First-principles data

4H-silicon carbide, Te_C defect, 4H, C(k) site, q = +2 / PBEsol (partly with r2SCAN force constants) + T-matrix (remark: not checked against measurements; the defect's scattering is probably a little low; a weak resonance can come from the cell's size; from a small supercell, whose images affect the defect strongly) / resonance frequency for phonon scattering: 3.3 THz
diamond (carbon), Mg_i defect, charge state q = 0 / HSE06 (partly with r2SCAN force constants) + T-matrix (remark: not checked against measurements; from a small supercell, whose images affect the defect strongly) / resonance frequency for phonon scattering: 8.7 THz
diamond cubic Si (Fd-3m), interstitial Ni, neutral / PBEsol (partly with r2SCAN force constants) + T-matrix (remark: not checked against measurements; rough, as an atom is too loosely held to be harmonic) / resonance frequency for phonon scattering: 1.6 THz
B1 magnesia, Ni_i defect, charge state q = 0 / r2SCAN + T-matrix (remark: not checked against measurements; rough, as an atom is too loosely held to be harmonic) / resonance frequency for phonon scattering: 1.6 THz
zinc-blende aluminium phosphide (No. 216), In_Al defect, charge state q = 0 / PBEsol (partly with r2SCAN force constants) + T-matrix (remark: not checked against measurements) / resonance frequency for phonon scattering: 2.2 THz
β-silicon nitride (No. 176), vanadium substitutional on Si, charge state -1, 2 unpaired electrons / HSE06 (partly with r2SCAN force constants) + T-matrix (remark: not checked against measurements; the defect's scattering is probably a little low; a weak resonance can come from the cell's size; leaves out scattering by the defect's spin or reorientation; this method makes the pure crystal's conductivity far too high) / resonance frequency for phonon scattering: 4.8 THz
sapphire (aluminum oxide), Sr_Al defect, q = -1, Sr displaced from the lattice site after relaxation / PBEsol (partly with r2SCAN force constants) + T-matrix (remark: not checked against measurements; the defect's scattering is probably a little low; a weak resonance can come from the cell's size) / resonance frequency for phonon scattering: 3.6 THz
cubic boron arsenide (No. 216), Ge_B defect, net charge +1 e / r2SCAN + T-matrix (remark: not checked against measurements) / resonance frequency for phonon scattering: 3.8 THz